{"compound": "monoclinic ZrO2", "space_group": "P21/c", "system": "(v_{O} + Ti_{Zr}) complex, charge +1, spin 1/2, on the O site with 3 Zr at a mean 2.09 Å, about C1 symmetry, nucleus: O with 1 Ti at 1.95 Å and 2 Zr at 2.11 to 2.17 Å, 1.95 Å from the atom with the most spin", "method": "DD-PBE0 on HSE06 geometries", "isotropic ¹⁷O hyperfine coupling a [MHz]": 4.64, "axial ¹⁷O hyperfine coupling b (A∥ = a + 2b) [MHz]": -1.71, "net spin on the atom (in its Voronoi cell) [electrons]": 0.000}
{"compound": "Ru2Al3", "space_group": "I4/mmm", "system": "Ag migration by the vacancy mechanism, on Ru's site, paired with a vacancy of Ru", "method": "RPBE on r²SCAN geometries", "remark": "not checked against measurements", "solute-vacancy binding energy (positive if they attract) [eV]": 0.24}
{"compound": "a-In–Ga–Zn–O with cation ratio In:Ga:Zn = 3:1:1", "system": "In atom (neighbours O at 2.14, 2.17, 2.24, 2.26 and 2.28 Å; H at 1.83 Å; nearest metal Ga at 3.01 Å; 1.83 Å from the defect) at an O vacancy holding one H (charge 0; as H on metal; the missing O was bonded to 3 In; nearest metals In at 2.0 Å, In at 2.1 Å, In at 2.1 Å, Ga at 3.5 Å and In at 3.8 Å)", "method": "HSE06 on r²SCAN geometries", "remark": "not checked against measurements; a learned potential made the glass; it may ionize in a larger cell; this method's Ga and In couplings were 30 to 70% too small in two measured radicals; the isotropic part lacks core polarization; this form is never the stable one in HSE06", "isotropic ¹¹⁵In hyperfine coupling [MHz]": 170, "principal ¹¹⁵In hyperfine value (smallest in size) [MHz]": 159, "principal ¹¹⁵In hyperfine value (middle in size) [MHz]": 159, "principal ¹¹⁵In hyperfine value (largest in size) [MHz]": 191}
{"compound": "clean β-Ga2O3(010) slab", "system": "surface Ga atom (bonded to 3 O, and to N of the adsorbate; level with the adsorbate-free surface's top heavy atom; Ga-O 1.82 to 1.95 Å, Ga-adsorbate N 2.01 Å) beside reacted SiMe2(NMe2)2 (split into C4H12NSi (on Ga and O) and C2H6N (on Ga)), adsorbed at a surface density of 0.73 × 10¹⁴ per cm²", "method": "r²SCAN on r²SCAN+rVV10 geometries", "remark": "the surface is metastable, as it has a lower form; other products may be lower", "Bader charge of Ga (ground state) [e]": 1.84, "Bader charge of Ga (with the core hole, counting its charge) [e]": 2.17}
{"compound": "capacitor at V = 0 (film: wurtzite Zn0.67Mg0.33O (0001), both electrodes: IrAl (001) with Ir termination)", "system": "8-cation-plane alloy film, zigzag-chain minority-cation order, CsCl-type IrAl strained to match, abrupt contacts, single-domain state", "method": "r²SCAN+rVV10", "remark": "not checked against measurements", "mean out-of-plane polar cation-anion offset in the bulk [Å]": 0.61}
{"compound": "reaction of SiHI2OH with H2O to form SiI2(OH)2 and H2 in the gas phase", "method": "CCSD(T)//ωB97X-D3(BJ)", "remark": "the same calculation in ωB97M-V missed its lab check on activation energies; its basis overbinds saddles with such heavy atoms, so the barrier is probably too low", "activation enthalpy at 298 K (from separated reactants, singlet path) [kJ/mol]": 135.8}
{"compound": "In-adatom-stabilized clean InN(000-1)-(2×2) surface", "system": "reaction Ga(CH3)3(g) → Ga(CH3)2* + CH3* (dissociative adsorption; Ga(CH3)2 goes to the N rest atom and CH3 to the In adatom) at an adatom and the nearest rest atom (bare In and bare N), lateral cell area of 1.30 nm²", "method": "r²SCAN+rVV10", "remark": "this method missed its lab check on barriers", "activation barrier (from the adsorbed state) [eV]": 0.02, "transition-state energy (relative to the separated reactants) [eV]": -2.37, "reverse barrier [eV]": 0.91}
{"compound": "bare β-Si3N4(0001)", "system": "F atom (bonded to Si of the surface; F-surface Si 1.58 Å) of reacted CF4 (split into CF2 (on N) and 2 × F (on Si)), coverage 0.67 per nm²", "method": "r²SCAN ΔSCF on r²SCAN+rVV10 geometries", "remark": "not checked against measurements; the surface is metastable, as it has a lower form; other products may be lower", "core-level F 1s binding-energy shift (relative to F bonded to C in gaseous CF4) [eV]": -4.33, "initial-state part of the F 1s shift (relative to F bonded to C in gaseous CF4) [eV]": -2.34, "final-state (screening) part of the F 1s shift (relative to F bonded to C in gaseous CF4) [eV]": -1.99}